Task: estimate the r²SCAN+rVV10 result for a surface O atom (bonded to 2 Hf, and to Ta of the adsorbate; 0.1 Å above the adsorbate-free surface's top heavy atom) beside reacted TaF5 (split into F4Ta (on Hf and O) and F (on Hf)) on bare monoclinic HfO2(-111) (coverage 0.76 per nm²) (remark: other products may be lower).
Answer: smallest bonded O–Hf distance 2.10 Å, maximum O–Hf bond length 2.24 Å and length of the O-Ta bond to the adsorbed species 1.91 Å

Q: What does a mean-field microkinetic model on optB88-vdW//rev-vdW-DF2 (worse than guessing on published processes) give for thermal ALD of Co on Co(0001) from Co(CO)3(NO), then O2, then NH3 (doses: 10 Pa for 2 s then 100 Pa for 10 s then 100 Pa for 10 s, with 5 s purges) (remark: this model missed its lab check; the model has no sink for the precursor's carbon, so any that stays limits growth)?
A: The T_low of the atomic layer deposition window, scanned from 50 to 400 °C is 75 °C.

Task: estimate the RPBE ΔSCF on r²SCAN+rVV10 geometries result for an N atom (bonded to 2 C and Si, and to Ta of the surface; one of 2 alike) of intact adsorbed SiMe2(NMe2)2 on bare (110)-oriented tantalum surface (coverage 0.81 × 10¹⁴ cm⁻²) (remark: its lab check passed, but had no case like this; at best metastable, as a reacted form is lower).
Answer: N 1s core-level binding energy relative to EF (calibrated against one experimental peak) 399.97 eV

Task: estimate the LDA on r²SCAN+rVV10 geometries result for Cd on the Zn site at the 180° domain boundary on the (213̄0) plane in wurtzite ZnO (IDB* with kinks 2.5 u.c. apart, migration step = shift of the existing kinks, q = 0, A_wall = 89 Å² per defect) (remark: not checked against measurements).
Answer: Eb (wall step through the defect, easier direction) 0.452 eV, energy barrier for the DW to step through the point defect, hard direction of motion 0.455 eV, highest overall energy barrier for domain-wall motion past the defect in the easier direction 0.601 eV, highest overall energy barrier for domain-wall motion past the defect in the harder direction 0.632 eV and domain-wall propagation barrier in the absence of the defect, at equal wall area 0.524 eV

Q: What does HSE give for the Ga–Li complex (Ga(Si)–Liᵢ) in quartz (silicon(IV) oxide) (P3₂21) (charge -1, spin 1/2, about C1 symmetry, nucleus: Si with 4 O at 1.58 to 1.64 Å, 3.39 Å from the atom with the most spin) (remark: this charge is never the stable one; the isotropic part lacks core polarization)?
A: The isotropic hyperfine constant a(²⁹Si) is -14.7 MHz and the ²⁹Si anisotropic HFCC A_aniso (A∥ = A_iso + 2A_aniso) is -0.56 MHz.

Q: What does HSE give for Zn on Al's site near the interface of amorphous Al2O3 on amorphous In3GaZn2O8 (1.2 Å into the amorphous Al2O3 from interface 2, at a site bonded to 4 O) (remark: one site in one model)?
A: The total spin magnetisation in charge state 0 is 1 Bohr magnetons, the nearest-neighbor distance of the Zn atom, to O, charge state 0 is 1.888 Å, the IAO atomic charge of Zn for the defect in charge state 0 is 1.54 e and the Hirshfeld spin on the main spin-bearing atom, O, q = 0 is 0.53 Bohr magnetons.

Task: estimate the r²SCAN result for the Al–Be complex (AlGa–BeGa) in wurtzite gallium mononitride (net magnetization 1 μB (q = 0), 0 μB (q = -1)) (remark: one charge would lose its carrier to a band).
Answer: configuration-coordinate difference ΔQ between the q = 0 and q = -1 equilibrium geometries 2.35 amu^½ Å and maximum atomic displacement between charge states 0 and -1 0.41 Å

Q: What does r²SCAN molecular dynamics give for a PKA on the S sublattice of moly disulfide (2H, bonded to 3 Mo, 150 atoms at 0 K, r2SCAN+rVV10 lattice, kick [-0.11 -0.89 1 -0.55], 104° off bond, 1.1 Å impact parameter with the S atom 4.7 Å ahead, one run after a 14.3 eV kick)?
A: The potential energy relative to the perfect crystal at 39.93 fs is 10.00 eV, the potential energy relative to the perfect crystal at 61.12 fs is 10.36 eV, the potential energy relative to the perfect crystal at 90.46 fs is 9.76 eV, the potential energy relative to the perfect crystal at 132.38 fs is 10.76 eV, the potential energy relative to the perfect crystal at 200.55 fs is 10.70 eV and the potential energy relative to the perfect crystal at 295.64 fs is 9.40 eV.

Task: estimate the r²SCAN result for an O atom (bonded to 1 Ga and 2 Zn; 3.93 Å from the defect) at interstitial H (charge +1; as a hydroxyl; nearest metals Zn at 2.4 Å, Zn at 2.5 Å, Zn at 2.6 Å, Zn at 2.6 Å and Ga at 2.8 Å) in amorphous GaZnO_x (Ga/Zn = 1/5) (remark: not checked against measurements; a learned potential made the glass; without the cell's charged background, about 0.2 eV higher per unit of positive charge; with the core hole its sign may differ).
Answer: initial-state ΔBE(O 1s) vs. the O mean in the defect-free film -0.26 eV and initial-state ΔBE(O 1s) vs. the same atom without the defect 0.13 eV

Q: What does r²SCAN+rVV10//rev-vdW-DF2 give for the reaction Ir(EtCp)(cod)* → Ir(EtCp)* + cod* on Ir(100) (cod: 1,5-cyclooctadiene) (remark: the same calculation in rev-vdW-DF2 missed its lab check; only an estimate, as no saddle converged)?
A: The transition-state energy relative to the adsorbed reactant is 3.46 eV and the apparent activation energy relative to the gas-phase reactant is 1.23 eV.

Task: estimate the PBEsol on HSE06 geometries result for a Pb substitutional on Al (PbAl) in alpha-aluminum(III) oxide (R3̄c) (charge 0, spin 1/2, about C3 symmetry, nucleus: Al with 6 O at 1.83 to 2.01 Å, 3.37 Å from the atom with the most spin, mean of 3 alike).
Answer: e²qQ/h of ²⁷Al -5.99 MHz and atomic spin population (Voronoi partitioning) 0.000 electrons

Task: estimate the rev-vdW-DF2 result for an ordered monolayer of the thiol C12H23F3S (R-SH → RS* + H*, R = 12,12,12-trifluorododecyl, H* on a surface anion) on unpassivated (101̄0) face of wurtzite ZnO (3.98 × 10¹⁴ molecules/cm², 2 per cell) (remark: this kind of calculation missed its lab check; such changes were mostly too negative).
Answer: ΔWF upon coating (vacuum-level offset, band bending not included) 0.75 eV

Q: What does r²SCAN ΔSCF on r²SCAN+rVV10 geometries give for a surface Si atom (bonded to 3 Co and Si, and to Br and Ti of the adsorbate; level with the adsorbate-free surface's top heavy atom) beside reacted TiBr4 (split into Br3Ti (on Co and Si) and Br (on Co and Si)) on bare CoSi₂(111) slab whose topmost trilayer is Si–Co–Si (coverage 0.91 × 10¹⁴ cm⁻²) (remark: its lab check passed, but had no case like this; other products may be lower)?
A: The Si 2p3/2 core-level binding energy relative to EF (calibrated against one experimental peak) is 99.51 eV, the Si 2p3/2 BE shift from the substrate signal is 0.12 eV, the Si 2p3/2 initial-state shift vs. the substrate line is 0.18 eV and the relaxation contribution to the Si 2p3/2 chemical shift with respect to the substrate peak is -0.06 eV.

Q: What does rev-vdW-DF2 give for Ni(dmap)2 adsorbed on Al/Ni-terminated NiAl(110) precovered with 12.2 Al per nm² (1.64 nm² cell, dmap: 1-dimethylamino-2-propoxide)?
A: The r(C–O) within the adsorbate is 1.43 Å and the maximum Ni-N bond length within the adsorbate is 2.16 Å.

Q: What does r²SCAN+rVV10 on rescaled rev-vdW-DF2 geometries give for outward diffusion of H at the stepped Ru(10-15) surface (1.0 H atoms/nm², from its most stable site 2.15 to 4.3 Å deep to that up to 2.15 Å deep) (remark: not checked against measurements; not the effective barrier, as the route passes a lower minimum that would trap the atom)?
A: The transition-state energy relative to the initial state, excluding zero-point energy is 0.57 eV.

Q: What does DD-r²SCAN give for a vanadium substitutional on Zn in zinc-blende ZnS (F4̄3m) (energetically preferred configuration in each charge state) (remark: not checked against measurements)?
A: The principal value of the isotropic elastic dipole tensor, P, for q = +1 and EF = E_VBM (positive = expansive) is 2.8 eV.

Task: estimate the ωB97M-V//ωB97X-D3(BJ) result for the gas-phase abstraction reaction between Rh(EtCp)(CO)2 and NH₂ yielding Rh(cyclo[C(CH₂CH₂)CHCHCHCH])(CO)₂ plus NH₃ (remark: this method missed its lab check on activation energies).
Answer: H(TS) − H(separated reactants) at 298 K on the doublet (S = 1/2) surface 30.5 kJ mol⁻¹

Task: estimate the r²SCAN-D4/SMD//B3LYP-D4 result for the oxidation of the Ga–P bond in the GaP cluster model Ga(OH)₂(H₂O)-PH₂ by H₂O₂ in aqueous solution (2 more waters included explicitly, 1 mol dm⁻³ etchant, oxidation proceeds stepwise) (remark: this method missed its lab check; includes the metal's uptake of water; the metal may hold too few waters).
Answer: G(product complex) − G(separated reactants) at 25 °C -352.6 kJ mol⁻¹

Q: What does rev-vdW-DF2 give for the reaction Rh(EtCp)(cod)* → Rh(cyclo[CH2CH2CHCHCH2CHCHCH])(EtCp)* + H* on Rh(211) precovered with 7.9 O per nm² (1.78 nm² cell, cod: 1,5-cyclooctadiene) (remark: this method missed its lab check on clean surfaces' barriers; the layer rearranges into a higher form than its reference, and a lower one may exist)?
A: The transition-state energy relative to the adsorbed reactant is 1.16 eV and the apparent activation energy relative to the gas-phase reactant is -0.39 eV.

Task: estimate the HSE result for a Mn substitutional on Hf (MnHf) in hafnium(IV) silicate (I4₁/amd) (net magnetization 5 μB (q = +2), 4 μB (q = +1)) (remark: the spin is unsure; one vibration describes it poorly; from an extrapolated curve; such values missed their lab check).
Answer: S (q = +2, from the q = +1 geometry) 42

Q: What does B3LYP-D4/C-PCM give for the second transition state in the aqueous cleavage of the Si-Si bond of Si(SiH3)(OH)2-SiH3 (a cluster model of silicon) by F⁻ (6 further explicit waters, etchant at 1 mol/L, associative path; at this point: Si-Si breaks)?
A: The Si–Si(leaving group) distance is 3.190 Å and the abs(ν_imag) is 47 cm^-1.

Task: estimate the PBEsol on r²SCAN geometries result for an excess Ir atom dissolved in OSG (SiCOH) with 1 methyl : 3 Si (q = 0 e, averaged over the simulation cells) (remark: not checked against measurements; the glass is a bond-switching model; a lower path may be missing).
Answer: Em for migration 10 Å away from the lowest-energy site 2.25 eV

Q: What does r²SCAN+rVV10 give for Y/H co-doped HfO₂ (antipolar o-phase, Pbca, 6.25% Y on cation sites, 3.12% H on anion sites) (fully relaxed, single Hf₃₀Y₂O₆₂H₂ SQS)?
A: The average effective coordination number of H is 3.0 and the mean bond length of hydrogen atoms is 2.146 Å.

Q: What does ωB97X-D3(BJ) give for the transition state for the gas-phase ligand-exchange reaction TaH₂I₃ + AlH₃ → TaH₃I₂ + AlH₂I (via the spin-singlet route)?
A: The length of the forming Al–I bond is 3.02 Å and the forming-bond Al-I Mayer BO is 0.26.

Q: What does DD-PBE0 on HSE06 geometries give for a Ni substitutional on Zr (NiZr) in monoclinic zirconium(IV) oxide (P2₁/c) (charge -2, spin 1, about C1 symmetry, nucleus: Ni with 5 O at 1.98 to 2.27 Å, part of the defect and with the most spin) (remark: not checked against measurements; the sign means little, as η is near 1)?
A: The nuclear quadrupole coupling constant e²qQ/h of ⁶¹Ni is 8.52 MHz.

Task: estimate the r²SCAN result for Mg on Ga's site next to O on As's site in zinc-blende GaAs (F-43m) (charge -2, Cs symmetry, atom: the defect's Mg, with 1 O, 3 As and 3 Ga as neighbours).
Answer: largest eigenvalue of the on-site force-constant matrix (all other atoms held fixed) 9.42 eV/Å², on-site force constant along the intermediate principal axis (all other atoms fixed) 4.50 eV/Å² and on-site IFC (softest axis, other atoms fixed) 3.27 eV/Å²

Task: estimate the HSE06 on r²SCAN+rVV10 geometries result for wz-AlN:Be,Sn with 8.33% Be and 8.33% Sn as percentages of all cation sites (stress-free, single Al₄₀Be₄Sn₄N₄₈ special quasirandom structure, collective polarization reversal through the hexagonal-BN-like intermediate).
Answer: calculated band gap (at the transition state) 3.38 eV

Q: What does r²SCAN give for an extra V atom in amorphous Ta50Si20N30 (relaxed from the largest voids, mean over sites) (remark: a learned potential made the glass)?
A: The Bader charge of V at its equilibrium site is 0.92 e, the Bader volume of V at its equilibrium site is 10.0 Å³, the V magnetic moment at the energy minimum is 0.2 Bohr magnetons and the nearest-neighbor distance of V in the relaxed structure is 1.99 Å.

Q: What does r²SCAN give for an H atom (neighbours Ga at 1.68 Å (which has 2 O), Ga at 1.90 Å (4 O); nearest O at 2.32 and 2.45 Å) at an O vacancy with one H 2.4 Å away (charge -1; as H on metal; the missing O was bonded to 4 Ga; the metals nearest to the vacant site are Ga at 1.2 Å, Ga at 1.5 Å, Ga at 3.2 Å, Ga at 3.4 Å and Ga at 3.4 Å) in amorphous Ga2O3 (remark: such values missed their lab check, which had only other elements; a learned potential made the glass; metals trap two of the electrons)?
A: The nuclear quadrupole coupling constant C_Q of ²H is 0.062 MHz and the asymmetry ηQ of the quadrupole coupling tensor is 0.26.

Q: What does GGA-PBEsol give for the band of the rock of CH2 bonded to C and N (mixed with the rock of CH3 bonded to C; the lower in wavenumber of 2 such; one mode per cell) at the reacting site after the step N-Hf(NH2)(NEtMe)2* + NH3 → N-Hf(NH2)2(NEtMe)* + HNEtMe (earlier: Hf(NEtMe)4 binds at N-H and loses NEtMe as HNEtMe, then NH3 replaces the grafted group's NEtMe with NH2, releasing HNEtMe) on β-Si₃N₄(0001) with surface densities of 6.0 nm⁻² for NH₂ and 6.0 nm⁻² for NH (cell area 1.5 nm²) (remark: not checked against measurements; the product may have lower forms)?
A: The per-cell infrared absorption intensity for light polarized normal to the surface is 0.5 km/mol.

Q: What does LAK on r²SCAN geometries give for the O atom (of those within 4 Å) whose 1s level changes most at an O vacancy (charge +2) in InGaZnO₄ (amorphous, low density, 5.24 g/cm³) (remark: such values missed their lab check; a learned potential made the glass; some sites aren't minima in HSE06; most sites include a lasting rearrangement of the glass)?
A: The mean absolute nuclear quadrupole coupling constant C_Q of oxygen-17 across the 4 sites bonded to 2 indium and 1 zinc neighbours is 4.46 MHz.

Q: What does DD-PBE0 on HSE06 geometries give for the C–Te complex (CSi–TeSi) in diamond cubic elemental silicon (Fd3̄m) (charge +1, spin 1/2, about C3v symmetry, nucleus: Te with 3 Si at 2.58 Å, part of the defect, 2.97 Å from the atom with the most spin) (remark: sensitive to the k-mesh)?
A: The atomic spin population (Voronoi partitioning) is 0.051 electrons.